Calculated properties

Task: estimate the LDA result for Pb<sub>5</sub>S<sub>3</sub>Se<sub>2</sub> (R-3m) (-1.5% uniaxial strain parallel to [0001]).
Answer: volume 26 Å³/atom

Task: estimate the HSE06 result for In2HfBr6 (C2/m) (remark: doubtful: it includes the strain energy of another functional's geometry).
Answer: formation energy -1.3 eV/atom